amorphous Ga-Zn-O with Ga:Zn = 1:1, Ga atom (bonded to 4 O at 1.84 to 1.87 Å) (the lower in coupling of 2 such), no defects, quench #7 / HSE06 on r²SCAN geometries (remark: such values missed their lab check; a learned potential made the glass) / nuclear quadrupole coupling constant C_Q of ⁷¹Ga 7.8 MHz
amorphous In-Ga-O with In:Ga = 1:2, Ga atom (bonded to 5 O; to 4 O without the defect; 3.85 Å from the defect) at interstitial H (charge -1; as a hydroxyl; nearest metals Ga at 2.5 Å, In at 2.7 Å, Ga at 2.8 Å, Ga at 3.0 Å and In at 3.1 Å) / r2SCAN (remark: such values missed their lab check; a learned potential made the glass; metals trap two of the electrons, and in HSE06 such forms are almost never as stable as charge +1; the sign means little, as η is near 1) / nuclear quadrupole coupling constant C_Q of ⁷¹Ga -14.5 MHz / quadrupole asymmetry parameter η 0.99
amorphous Ga-Zn-O with Ga:Zn = 5:1, Ga atom (bonded to 5 O; 3.49 Å from the defect) at an O vacancy with one H 2.1 Å away (charge -1; as H on metal; the missing O was bonded to 3 Ga; the metals nearest to the vacant site are Ga at 1.5 Å, Ga at 1.7 Å, Ga at 2.5 Å, Ga at 3.5 Å and Zn at 3.5 Å) / r2SCAN (remark: such values missed their lab check; a learned potential made the glass; metals trap two of the electrons; the sign means little, as η is near 1) / nuclear quadrupole coupling constant C_Q of ⁷¹Ga -11.2 MHz / quadrupole asymmetry parameter η 0.94
amorphous Ga-Zn oxide (Ga:Zn = 2:1), Ga atom (bonded to 5 O; 3.96 Å from the defect) at interstitial H (charge +1; as a hydroxyl; nearest metals Zn at 2.3 Å, Ga at 2.4 Å, Zn at 2.5 Å, Ga at 2.7 Å and Ga at 3.2 Å) / LAK on r²SCAN geometries (remark: such values missed their lab check; a learned potential made the glass; includes a lasting rearrangement of the glass) / nuclear quadrupole coupling constant C_Q of ⁷¹Ga 10.8 MHz
amorphous In-Ga oxide (In:Ga = 1:5), Ga atom (bonded to 4 O at 1.83 to 1.86 Å), defect-free, quenched sample 4 / r2SCAN (remark: such values missed their lab check; a learned potential made the glass; the sign means little, as η is near 1) / nuclear quadrupole coupling constant C_Q of ⁷¹Ga 14.7 MHz / quadrupole asymmetry parameter η 0.96
amorphous Ga2O3, Ga atom (bonded to 4 O at 1.81 to 1.86 Å), defect-free, quenched sample 7 / HSE06 on r²SCAN geometries (remark: such values missed their lab check; a learned potential made the glass) / nuclear quadrupole coupling constant C_Q of ⁷¹Ga 17.3 MHz
amorphous In-Ga-Zn oxide (In:Ga:Zn = 1:4:1), Ga atom (bonded to 5 O; 2.27 Å from the defect) at interstitial H (charge -1; as a hydroxyl; nearest metals Ga at 2.3 Å, Ga at 2.4 Å, Ga at 2.6 Å, Ga at 2.7 Å and Ga at 2.8 Å) / r2SCAN (remark: such values missed their lab check; a learned potential made the glass; metals trap two of the electrons, and in HSE06 such forms are almost never as stable as charge +1; includes a lasting rearrangement of the glass) / nuclear quadrupole coupling constant C_Q of ⁷¹Ga -17.6 MHz / quadrupole asymmetry parameter η 0.66